Computed values

Calculations on the V_Al–Mg_Al center in alpha-aluminium oxide (charge -1, spin 1/2, about C1 symmetry) with PBEsol on HSE06 geometries (remark: the ground state is unsure) yield a total net spin on aluminum atoms of 0.00 electrons, a total net spin on magnesium atoms of 0.00 electrons and a total net spin on oxygen atoms of 1.00 electrons.

Calculations on the Ga_Si–Al_Si center in silicon (charge -1, spin 1/2, about C3v symmetry) with r2SCAN on HSE06 geometries yield a total net spin on aluminum atoms of 0.24 electrons, a total net spin on gallium atoms of 0.26 electrons and a total net spin on silicon atoms of 0.50 electrons.

Calculations on the point defect Si_N in aluminum nitride (charge +1, spin 1, about Cs symmetry) with DD-PBE0 on HSE06 geometries yield a total net spin on aluminum atoms of 0.46 electrons, a total net spin on nitrogen atoms of 0.58 electrons and a total net spin on silicon atoms of 0.96 electrons.

With DD-PBE0 on HSE06 geometries, we obtain for the point defect Al_Sn in rutile stannic oxide [P4_2/mnm] (charge +1, spin 1, about C1 symmetry) a total net spin on aluminum atoms of -0.01 electrons, a total net spin on oxygen atoms of 2.04 electrons and a total net spin on tin atoms of -0.03 electrons.

Calculations on the V_N–Al_Si center in sinoite (disilicon dinitride oxide) (charge -1, spin 1/2, about C1 symmetry) with HSE06 hybrid DFT yield a total net spin on aluminum atoms of 0.10 electrons, a total net spin on nitrogen atoms of 0.18 electrons, a total net spin on oxygen atoms of 0.07 electrons and a total net spin on silicon atoms of 0.65 electrons.

With r2SCAN on HSE06 geometries, we obtain for the N_O–Al_Zn center in IGZO [P2/m] (Ga and Zn ordered in rows, charge +1, spin 1/2, on the O site with 2 Ga and 2 Zn at a mean 2.03 Å, about Cs symmetry) a total net spin on aluminum atoms of -0.01 electrons, a total net spin on gallium atoms of -0.02 electrons, a total net spin on indium atoms of 0.00 electrons, a total net spin on nitrogen atoms of 0.82 electrons, a total net spin on oxygen atoms of 0.19 electrons and a total net spin on zinc atoms of 0.02 electrons.

Calculations on Al on Si's site next to C on Si's site in α-quartz SiO2 [P3221] (charge 0, spin 1/2, about C1 symmetry) with r2SCAN on HSE06 geometries yield a total net spin on aluminum atoms of 0.00 electrons, a total net spin on carbon atoms of 0.00 electrons, a total net spin on oxygen atoms of 1.01 electrons and a total net spin on silicon atoms of -0.01 electrons.

Calculations on the V_Zn–Al_Zn center in zinc(II) oxide (charge 0, spin 1/2, about C1 symmetry) with DD-PBE0 on HSE06 geometries yield a total net spin on aluminum atoms of 0.00 electrons, a total net spin on oxygen atoms of 0.98 electrons and a total net spin on zinc atoms of 0.02 electrons.